HfMoN2 (P-6m2), +3% shear strain between [11-20] and [1-100] / DFT-PBEsol / mean nearest-neighbor separation: 2.076 Å / minimum distance from Hf to its nearest neighbors: 2.079 Å / longest Hf–neighbour distance in the first coordination sphere: 2.191 Å
trigonal SnGeSi (P3m1) / MACE-MPA-0 (machine-learned potential) / formation enthalpy: 0.1 eV atom⁻¹